Calculated properties

When Sc₄GaTe₂ (space group No. 140) is calculated with PBE, the volumetric mass density is 5.04 g/cm3, the E_coh is 4.22 eV atom⁻¹ and the density of states at the Fermi level is 1.16 per eV per atom.

We ran r2SCAN+U+rVV10 on MnHfBr₆ (space group No. 163) and found that its V/N is 29.8 Å^3/atom.

When γ-lithium iron(III) oxide is calculated with PBE, the volumetric mass density is 4.26 g/cm3, the energy above the lowest-energy combination of other phases is 2 meV per atom and the E_coh is 4.76 eV atom⁻¹. In the lab, LiFeO2 (cubic, Fm-3m) shows a density of 4.368 g/cm³ (single crystal).

When cesium metaphosphate (CsPO₃) (space group No. 14) is calculated with HSE06, the calculated band gap is 7.29 eV.

We ran PBE on La₃Ge₃Br₂ (space group No. 12) and found that its ΔHf is -1.25 eV atom⁻¹.

When SrCaRe₂O₆ (space group No. 11) is calculated with r2SCAN, the V/N is 12.1 Å^3/atom.

When AlZr₄RuI₄ (space group No. 164) is calculated with rev-vdW-DF2, the V/N is 27.3 Å^3/atom.

We ran r2SCAN on cubic perovskite CsCdF3 (space group Pm-3m) and found that its r2SCAN-calculated ε_inf is 2.50.

When ordered Cs₀.₅Rb₁.₅Br₃ (space group No. 107) is calculated with r2SCAN+rVV10, the V/N is 41.8 Å^3/atom.

We ran r2SCAN on Ta₅Sn₂Si (space group No. 140) and found that its volumetric mass density is 13.62 g/cm3, its energy above the lowest-energy combination of other phases is 50 meV per atom, its E_coh is 6.59 eV atom⁻¹ and its density of states at the Fermi level is 0.43 per eV per atom.

We ran r2SCAN on Sc₂Co₃Si (space group No. 194) (spin polarisation off) and found that its calculated band gap is 0.00 eV.

When r-boron monosulfide (space group No. 166) is calculated with r2SCAN, the V/N is 14.5 Å^3/atom.

When LiMnAlH₇ (space group No. 1) (spin polarisation off) is calculated with r2SCAN, the V/N is 9.0 Å^3/atom.

We ran an optimally tuned hybrid with spin-orbit coupling on Ba₂SrTeO₆ (space group No. 148) and found that its calculated band gap is 6.17 eV.

When Ce₂B₇C (space group No. 100) is calculated with PBE, the B0 is 195 GPa.

When Tl₂Pb₂Sb₂Te₃ (space group No. 166) (spin polarisation off) is calculated with r2SCAN+rVV10, the ΔHf is -0.28 eV atom⁻¹.